Calculated properties

PBEsol run on rock salt niobium monocarbide finished: N(E) within ~0.4 eV of EF = 0.360 states/eV per atom
BEEF-vdW run on CrFeIrPt (Pmm2), 2:2 superlattice (remark: not the ground state) finished: N(E) within ~0.4 eV of EF = 1.279 states/eV per atom, spin polarisation in the vicinity of the Fermi level = 4.91 %, maximum spin magnetic moment on a single atom = 3.085 μB